NaCuTe (F-43m) was studied in DFT-PBE, where its total magnetic moment per atom equals 0.00 μB/atom.
Within r2SCAN+rVV10, PdReCl6 (No. 2) is found to have a total magnetic moment per atom of 0.00 μB/atom.